According to PBEsol, Zn2Au4CdMgBa2 (C222, #21) has a polycrystalline P-wave velocity of 2.985 km/s, a polycrystalline transverse sound velocity of 1.349 km/s and a Debye temperature from elastic constants of 158.5 K. According to PBEsol, Hf2TiRh3Ni2B (Amm2) has a polycrystalline P-wave velocity of 5.587 km/s, a polycrystalline transverse sound velocity of 3.016 km/s and a Debye temperature from elastic constants of 421.6 K. At the MACE-MPA-0 (machine-learned potential) level, NaAg3TiS4 (P-43m) shows a polycrystalline P-wave velocity of 3.291 km/s, a polycrystalline transverse sound velocity of 1.608 km/s and a Debye temperature from elastic constants of 183.5 K. At the PBEsol level, Bi3Ba4SbO10 (P1, #1) shows a polycrystalline P-wave velocity of 3.322 km/s, a polycrystalline transverse sound velocity of 1.811 km/s and a Debye temperature from elastic constants of 229.0 K. At the SevenNet-l3i5+D3(BJ) (machine-learned potential) level, BiLuSr2O6 (Fm-3m, #225) (remark: doubtful: the cell is unstable against strain in DFT) shows a polycrystalline P-wave velocity of 5.559 km/s, a polycrystalline transverse sound velocity of 3.091 km/s and a Debye temperature from elastic constants of 415.6 K. At the PET-OMat-S (machine-learned potential) level, GaPt6Sb (Fm-3m, #225) shows a polycrystalline P-wave velocity of 3.807 km/s, a polycrystalline transverse sound velocity of 1.583 km/s and a Debye temperature from elastic constants of 211.0 K. At the PBEsol level, IrCdRbI3BrCl2 (P1, #1) shows a polycrystalline P-wave velocity of 1.990 km/s, a polycrystalline transverse sound velocity of 0.909 km/s and a Debye temperature from elastic constants of 93.29 K. According to PBEsol, W2NbTaBC (P1, #1) has a polycrystalline P-wave velocity of 5.846 km/s, a polycrystalline transverse sound velocity of 3.307 km/s and a Debye temperature from elastic constants of 463.1 K. According to PBEsol, BAl2As2Sb (Pm, #6) has a polycrystalline P-wave velocity of 5.710 km/s, a polycrystalline transverse sound velocity of 3.312 km/s and a Debye temperature from elastic constants of 395.3 K. According to GAM, ZrAgIn (F-43m) has a polycrystalline P-wave velocity of 3.903 km/s, a polycrystalline transverse sound velocity of 1.946 km/s and a Debye temperature from elastic constants of 224.7 K. At the EAM (force field) level, Pd7Ti (Fm-3m, #225) shows a polycrystalline P-wave velocity of 4.486 km/s, a polycrystalline transverse sound velocity of 1.919 km/s and a Debye temperature from elastic constants of 260.5 K. According to HSE06, PtNiCo2Ca4N4 (Fmmm, #69) has a polycrystalline P-wave velocity of 6.077 km/s, a polycrystalline transverse sound velocity of 3.341 km/s and a Debye temperature from elastic constants of 449.0 K. At the HSE06 level, Zn3GaN4 (P-43m) shows a polycrystalline P-wave velocity of 5.869 km/s, a polycrystalline transverse sound velocity of 2.520 km/s and a Debye temperature from elastic constants of 372.5 K. At the PBEsol level, VNbHf2N2 (Pm, #6) shows a polycrystalline P-wave velocity of 5.931 km/s, a polycrystalline transverse sound velocity of 3.337 km/s and a Debye temperature from elastic constants of 466.9 K. According to PBEsol, Cd2Zn2STe3 (C2, #5) has a polycrystalline P-wave velocity of 3.682 km/s, a polycrystalline transverse sound velocity of 1.865 km/s and a Debye temperature from elastic constants of 204.2 K. According to HSE06, ZrTiPd (Cmcm) has a polycrystalline P-wave velocity of 5.208 km/s, a polycrystalline transverse sound velocity of 2.579 km/s and a Debye temperature from elastic constants of 328.8 K. According to PBEsol, AlGaB2P4 (Amm2, #38) has a polycrystalline P-wave velocity of 8.284 km/s, a polycrystalline transverse sound velocity of 4.939 km/s and a Debye temperature from elastic constants of 651.7 K. According to PBEsol, Sc3BPb (Pm-3m) has a polycrystalline P-wave velocity of 5.504 km/s, a polycrystalline transverse sound velocity of 3.455 km/s and a Debye temperature from elastic constants of 418.2 K. At the r2SCAN level, ordered SiSe1.5S0.5 (C2, #5) shows a polycrystalline P-wave velocity of 3.773 km/s, a polycrystalline transverse sound velocity of 2.278 km/s and a Debye temperature from elastic constants of 255.0 K. According to PBEsol, Zn2Rh6Ca3Sr (R3m, #160) has a polycrystalline P-wave velocity of 4.761 km/s, a polycrystalline transverse sound velocity of 2.363 km/s and a Debye temperature from elastic constants of 303.5 K. At the PBEsol level, Li2TiCrS4 (P2/m) shows a polycrystalline P-wave velocity of 6.134 km/s, a polycrystalline transverse sound velocity of 3.647 km/s and a Debye temperature from elastic constants of 485.9 K. According to PBEsol, ZnTiSi (Cmcm, #63) has a polycrystalline P-wave velocity of 6.072 km/s, a polycrystalline transverse sound velocity of 3.353 km/s and a Debye temperature from elastic constants of 455.3 K. At the r2SCAN level, K2EuCdBiSb (I212121) shows a polycrystalline P-wave velocity of 2.674 km/s, a polycrystalline transverse sound velocity of 1.500 km/s and a Debye temperature from elastic constants of 149.2 K. According to PBEsol+U, Co4P4SeS3 (R3, #146) has a polycrystalline P-wave velocity of 7.726 km/s, a polycrystalline transverse sound velocity of 4.814 km/s and a Debye temperature from elastic constants of 669.1 K.